First-principles data

4H-SiC, point defect Co_Si, 4H polytype, charge 0, spin 1/2, on the hexagonal site of Si, about Cs symmetry, nucleus: C with 3 Si at 1.85 Å and 1 Co at 1.96 Å, 1.96 Å from the atom with the most spin / r2SCAN on HSE06 geometries (remark: may be spin-contaminated; in a test radical the isotropic part was over 25% off the all-electron value) / isotropic ¹³C hyperfine coupling constant 43.6 MHz / axial component b of the carbon-13 hyperfine tensor (A∥ = a + 2b) 13.3 MHz
C (space group Fd-3m), vacancy of C next to interstitial H, charge 0, spin 3/2, about C3v symmetry, nucleus: C with 4 C at 1.49 to 1.55 Å, 1.49 Å from the atom with the most spin, mean of 6 alike / HSE06 (remark: a state with opposed spins is lower; not HSE06's ground state) / isotropic ¹³C hyperfine coupling constant -7.15 MHz / axial component b of the carbon-13 hyperfine tensor (A∥ = a + 2b) 0.80 MHz / local spin population from Voronoi analysis 0.001 electrons / site-projected net spin of s character (PAW sphere) -0.003 electrons / local p-channel spin population (PAW-sphere projection) -0.011 electrons